gaseous MnCl by PBE0-D3(BJ) -> d(Mn-Cl), centre to ligand 2.233 angstrom, IAO partial charge of the central Mn atom 0.77 e, net Bader charge on the Mn center 0.71 e
gaseous MnCl2⁻, quintet, anion of: manganese dichloride by ωB97X-D3(BJ) -> distance from the manganese centre to a ligand chlorine atom 2.232 angstrom, angle Cl-Mn-Cl 180 deg